With DFT (LDA), we obtain for tetragonal IrPt2Sn (space group P4/mmm) an average volume per atom of 16 Å³/atom.